Simulation summary

Ga8Sn [I4/mmm] was studied in PBEsol, where its volume per atom equals 19.0 Å³/atom.

Within PBEsol+D3(BJ), the (110) surface of NaAgC2 [P4/mmm] (15.8 Å film) is found to have an E_vac − E_VBM of 5.35 eV.

Within BEEF-vdW, a (100)-oriented surface of NiZn13 [C2/m] (10.4 Å thick film) is found to have an average DOS within approximately ±0.2 eV of the Fermi level of 0.297 states/eV per atom.

Ge substituting for As in Sr2Ru2As2N [C2/m] (1 in 8) was studied in HSE06, where its average DOS within approximately ±0.4 eV of the Fermi level equals 0.390 states/eV per atom.

A (010)-oriented surface of PbSnSSe [P2_1/m] (8.4 Å thick film) was studied in PBEsol, where its CBM depth below vacuum equals 3.57 eV.

A (10-10)-oriented surface of YZn2Ga [P6_3/mmc] (11.1 Å thick film) was studied in r2SCAN-L, where its WF equals 3.10 eV.

Within HSE06, a (100)-oriented surface of CsNa2TaS4 [I-42m] (10.8 Å thick film) is found to have a surface energy of 0.23 J m⁻².

Within HSE12s, the (100) surface of LiCaBi [Pnma] (11.5 Å film) is found to have a calculated minimum direct band gap of 0.884 eV.

Ni substituting for Pt (site 1 of 3) in Sr2Pt4Ga3As [C222] (1 in 12) was studied in r2SCAN+rVV10 (remark: doubtful: the cells may differ in a second way, such as a distortion that only some of them made, so their differences needn't come from the stated change), where its average DOS within approximately ±0.4 eV of the Fermi level equals 0.407 states/eV per atom.

Within r2SCAN, Mo substituting for Nb in NbPdCu4 [F-43m] (1 in 4) is found to have an average DOS within approximately ±0.4 eV of the Fermi level of 0.573 states/eV per atom.

A neutral Li vacancy in Li2InAlSe4 [I-42m] (40-atom cell, from the pure elements) was studied in PBEsol, where its formation enthalpy equals 3.12 eV.

Ga on the In site in In2SSe2 [I4_1md] (on 1 of 12 sublattice sites) was studied in PBEsol, where its calculated largest spacing between adjacent energy levels near the Fermi level equals 1.343 eV and its calculated HOMO-LUMO gap equals 1.343 eV.

A (110)-oriented surface of Fe3Co2Pt4Ni [Pmm2] (6.4 Å thick film) was studied in HSE06, where its average DOS within approximately ±0.2 eV of the Fermi level equals 0.279 states/eV per atom, its spin polarization ratio near the Fermi energy equals -17.11 % and its maximum spin magnetic moment on a single atom equals 3.618 μ_B.

Within MGGAC, a (110)-oriented surface of Sr5Ca2 [C2/m] (10.6 Å thick film) is found to have a WF of 2.65 eV.

Within PBEsol, Ag4Cu [C2/m] (remark: doubtful: it relaxed to a cell whose proportions differ from the given one's by over 8%) is found to have an average DOS within approximately ±0.4 eV of the Fermi level of 0.270 states/eV per atom.

Zr on the Y site in Mg2Y [I4_1/amd] (on 1 of 8 sublattice sites) was studied in vdW-DF2, where its average DOS within approximately ±0.4 eV of the Fermi level equals 1.006 states/eV per atom.